DFT results

DD-RSH-CAM run on HZO (HfZrO4) in P21, zirconium-site lanthanum (La_{Zr}), ordered phase of the alloy finished: distance between La and its nearest neighbor O in the +1 charge state = 2.21 Å, Δr(La) from the lattice site, q = +1 = 0.24 Å, distance between La and its nearest neighbor O in the 0 charge state = 2.30 Å, Δr(La) from the lattice site, q = 0 = 0.15 Å, distance between La and its nearest neighbor O in the -1 charge state = 2.22 Å, Δr(La) from the lattice site, q = -1 = 0.13 Å
r2SCAN run on magnesium aluminate spinel, aluminum-site lanthanum (La_{Al}) (remark: this charge state isn't settled) finished: distance between La and its nearest neighbor O in the -1 charge state = 2.31 Å, Δr(La) from the lattice site, q = -1 = 0.01 Å